Simulation summary

compound & symmetry & system & method & remark & result \\
\hline
monoclinic La$_4$PdO$_7$ & #12 & uniaxially strained by -4.5% along [100], zero transverse strain & PBEsol & - & hole mass (harmonic mean over directions) 1.883 m_e; energy relative to the unstrained cell 27.49 meV/atom; uniaxial stress, positive in tension -13.37 GPa \\
orthorhombic Hf$_4$Ag$_3$PdCu$_4$ & #65 & - & r²SCAN & - & volume 16.5 Å³/atom \\
monoclinic RbGaP & #12 & - & PBEsol & - & formation energy -0.39 eV/atom \\
tetragonal AuGaGeSe$_4$ & #82 & - & HSE06 & - & electron effective mass 0.15 m_e \\
orthorhombic SbAl$_4$PAs$_4$ & #44 & pressure: 4 GPa & HSE06 & - & density of states within about 0.2 eV of the Fermi level 0.151 states/eV per atom \\
orthorhombic Fe$_3$Zn & #71 & - & MACE-MPA-0 (machine-learned potential) & - & bulk modulus 158 GPa \\
C28H16S2 & P21/c & at 6 GPa & r2SCAN+D3(BJ) & without LO-TO splitting & highest zone-center phonon 3335 cm-1 \\
tetragonal RhIn$_3$ & #136 & pressure: 8 GPa & PBEsol+DMFT & - & largest lasting moment of a d shell in the paramagnet 0.001 μB; largest instantaneous moment of a d shell 1.109 μB; mass enhancement of the quasiparticles 1.031 \\